## 4-layer stack of BN in Ab Bc Ab Bc stacking, sites lettered from the bottom, anions in capitals, in an applied vertical field D/ε0, positive upward, atoms held fixed
r2SCAN+rVV10 results
remark: not checked against measurements
slope of the potential step versus applied field (out-of-plane electronic polarizability per unit area divided by ε_0): 8.22 Å

## monolayer MoSe$_{2}$ on monolayer WSe$_{2}$ at 0° twist with AbA BcB stacking, sites lettered from the bottom, anions in capitals, strained to a common lattice, in an applied vertical field D/ε0, positive upward, atoms held fixed
HSE06 on r2SCAN+rVV10 geometries results
remark: not checked against measurements
slope of the potential step versus applied field (out-of-plane electronic polarizability per unit area divided by ε_0): 11.02 Å

## a 4-layer stack of MoSe2 in AbA BcB CaC AbA stacking, sites lettered from the bottom, anions in capitals, in an applied vertical field D/ε0, positive upward, atoms held fixed
LDA results
remark: not checked against measurements
slope of the potential step versus applied field (out-of-plane electronic polarizability per unit area divided by ε_0): 22.60 Å